tetragonal Ta9O21(AsO4) (No. 82), (211) surface; r²SCAN; surface energy σ 1.41 J/m2
trigonal GaHf11N12 (No. 164); r²SCAN; average volume per atom 12.1 A^3/atom